Calculated properties

monoclinic PdPtGe2Se2 (space group P21)
functional: r2SCAN+rVV10
volume per atom: 18.4 Å³/atom

monoclinic YAlSb2O8 (space group P2/c)
functional: HSE06
volume per atom: 11.2 Å³/atom

tetragonal CsCd2As4 (space group I4/mmm)
functional: r2SCAN
frequency of the highest optical mode at q = 0 neglecting LO–TO splitting: 230 cm^-1
wavenumber of the softest optical phonon: 26 cm^-1
Cs vibrational wavenumber (in phase with its own images): 40 cm^-1

K12Ti2SiS12 (space group P-421c), gap: HSE06, wavelength: 589, thickness: 500
functional: r2SCAN with independent particles and HSE06's gap
polarization anisotropy of the absorption onset: 0.09 eV
absorption coefficient at 589 nm: 0.00 per μm
ε∞ (IPA): 3.70
Abbe number: 16.7

triclinic GaSiO2(PO4) (space group P1)
functional: r2SCAN
density ρ: 3.23 g/cm^3
energy relative to the most stable decomposition products: 58 meV atom⁻¹
cohesion energy: 5.60 eV/atom

trigonal SnGe2S3 (space group P3m1)
functional: r2SCAN
static dielectric constant ε0: 10.0

monoclinic Na2TeO3 (space group Cc)
functional: r2SCAN+rVV10
formation energy: -1.60 eV/atom
observed: Na2TeO3 (P21/c): formation enthalpy -1003 kJ/mol

trigonal ZnIBr (space group P3m1)
functional: r2SCAN+rVV10
volume per atom: 31.5 Å³/atom